According to r²SCAN, Pt on Si's site in Ti5Si3 (space group P63/mcm) (remark: a lower electronic state may exist) has an atomic magnetic moment of platinum of 0.0 μB, a trace of the relaxation volume tensor of 3.7 Å³, a nearest Pt–Ti separation of 2.63 Å and a nearest Pt–Si separation of 2.94 Å.